Computed values

Task: estimate the PBEsol result for tetragonal TiMnRu2 (#123) (remark: without LO-TO splitting).
Answer: top optical phonon 282 cm⁻¹

Task: estimate the r²SCAN result for tetragonal FePt2Zn (#123).
Answer: density of states within about 0.2 eV of the Fermi level 0.397 states/eV per atom, mean Fermi velocity 6.381 10⁵ m/s, spin polarisation near the Fermi level -44.40 % and largest spin moment on one atom 3.282 μB